DFT results

Fe substituting for Ta (Fe_Ta) in WTaTe4 in P-6m2, no. 187 (1/4 substitution) was studied in rev-vdW-DF2 (remark: doubtful), where its substitution energy equals 0.6 eV.